Computed values

When CaAg₂Ge₂ (I4/mmm, No. 139) is calculated with HISS, the calculated energy band gap is 0.0 eV. When BeZn2Te3 (P3m1) (at 1.5 GPa) is calculated with HSEsol, the calculated energy band gap is 2.6 eV. When ordered AlSiAs₀.₅P₀.₅ (Cm, No. 8) is calculated with GW (G₀W₀@r2SCAN), the calculated energy band gap is 1.7 eV. When Sr2PI (P-3m1) is calculated with HSE03, the calculated energy band gap is 2.0 eV. We ran GW (G₀W₀@PBE) on Al₃BN₂P₂ (P4̄m2, No. 115) (+0.8% biaxial strain in the (001) plane) and found that its calculated energy band gap is 1.3 eV. We ran DFT-LDA on SnSi5 (I-4m2) (-1.5% uniaxial strain along [001]) (remark: doubtful: the gap is so narrow that the bands may be crossed or inverted) and found that its calculated energy band gap is 0.1 eV. When Sc₆Zn₂CO (Fm3̄m, No. 225) is calculated with DFT (r2SCAN), the calculated energy band gap is 0.0 eV. We ran SCAN on ordered TiSi₀.₅Ge₁.₅ (C2, No. 5) and found that its calculated energy band gap is 0.0 eV. When rutile PbO₂ (-1.2% biaxial strain in the (100) plane) is calculated with GW (G₀W₀@PBEsol) (remark: doubtful: the step to a band edge, which was taken from another method's bands, may not hold here), the calculated energy band gap is 0.4 eV. As measured, unstrained PbO2 (β, P42/mnm) has an optical gap of 1.7 eV. We ran r2SCAN+rVV10 on LiRhPdZn (F4̄3m, No. 216) and found that its calculated energy band gap is 0.0 eV. We ran hybrid DFT (HSE06) on Ga₂AlP₃ (I4̄m2, No. 119) (+2% biaxial strain in the (001) plane) and found that its calculated energy band gap is 2.1 eV. We ran DFT (PBEsol) on Ga₇NP₃Bi₃ (R3m, No. 160) and found that its calculated energy band gap is 0.0 eV.